Simulation summary

compound  case  method  remark  result
surface reaction SiCl$_{3}$N(C(CH$_{3}$)(NCH$_{3}$))(CH$_{3}$)(ads) → Me-amd(ads) + SiCl$_{3}$(ads) on δ-Ni$_{2}$Si(100) (Ni termination, b < a < c)  Me-amd: N,N'-dimethylacetamidinate  harmonic transition-state theory on RPBE//rev-vdW-DF2  DFT didn't follow the whole path; further bonds break past the saddle  base-10 logarithm of the per-site reverse rate constant in s⁻¹ at 300 °C and unit coverages -4.0; log10 of the probability of reaction per surface impingement from the gas at 300 °C -15.5
reaction HCOOH* → HCO* + OH* on Ru(0001) precovered with 1.3 PhEt per nm²  1.59 nm² cell, PhEt: ethylbenzene  harmonic transition-state theory on rev-vdW-DF2  this method missed its lab check on clean surfaces' barriers; an adsorbed state may be short-lived  base-10 logarithm of the per-site reverse rate constant in s⁻¹ at 300 °C and unit coverages 4.8
the reaction SiH3SiH2* → SiH3* + SiH2* on Co/Si-terminated CoSi2(110)  -  harmonic transition-state theory on r2SCAN+rVV10//rev-vdW-DF2  the same calculation in rev-vdW-DF2 missed its lab check on barriers; the barrier may be far too high, as the path may not begin at the reactant's lowest pose; an earlier saddle may be higher  base-10 logarithm of the per-site reverse rate constant in s⁻¹ at 300 °C and unit coverages 6.7
elementary step SiClF* + * → SiCl* + F* on tetragonal MoSi$_{2}$(112) with Si termination  -  harmonic transition-state theory on rev-vdW-DF2  this method missed its lab check on barriers; the surface itself rearranges; the saddle has no imaginary mode on a rigid slab  base-10 logarithm of the per-site reverse rate constant in s⁻¹ at 300 °C and unit coverages 4.3
surface reaction NbI$_{5}$_ads + Si_ads → NbI$_{4}$_ads + SiI_ads on Si-terminated NbSi$_{2}$(10$\bar{1}$2)  -  harmonic transition-state theory on rev-vdW-DF2  this method missed its lab check on barriers; the surface itself rearranges; a pose with a barely broken bond is lower; only an estimate, as no saddle converged  base-10 logarithm of the per-site reverse rate constant in s⁻¹ at 300 °C and unit coverages -3.1
reaction chain-C6* → 2 CCC* on Al/Co-terminated CoAl(110)  chain-C6: a chain of bare carbon atoms  harmonic transition-state theory on r2SCAN+rVV10//rev-vdW-DF2  the same calculation in rev-vdW-DF2 missed its lab check on barriers; the energy of spin polarization is rev-vdW-DF2's; the program warned about an electronic state; the slab's lower magnetic state isn't used  base-10 logarithm of the per-site reverse rate constant in s⁻¹ at 300 °C and unit coverages -2.2
elementary step CH$_{2}$CHCHC* + * → CHCHCHC* + H* on tetragonal WSi$_{2}$(112) with Si termination  -  harmonic transition-state theory on r2SCAN+rVV10//rev-vdW-DF2  the same calculation in rev-vdW-DF2 missed its lab check on barriers  base-10 logarithm of the per-site reverse rate constant in s⁻¹ at 300 °C and unit coverages 1.9
*RuCl4 + *AlH2 → *AlH2Cl + *RuCl3 on Al-terminated RuAl(100)  -  harmonic transition-state theory on RPBE//rev-vdW-DF2  a bond is so stretched that an adsorbate may be little more than its pieces  base-10 logarithm of the per-site reverse rate constant in s⁻¹ at 300 °C and unit coverages -1.3